Q: What does DFT-LDA give for WRu$_2$Ga [P4/mmm, #123] (remark: doubtful: it includes the strain energy of another functional's geometry)?
A: The heat of formation is -0.2 eV per atom.

Q: What does HSE give for neutral C in an interstitial position (C$_{i}$) in Ag$_{12}$Zn$_3$Ga [P4/mmm, #123] (32-atom supercell) (remark: doubtful)?
A: The N(E) within ~0.4 eV of E$_F$ is 0.221 states/eV per atom.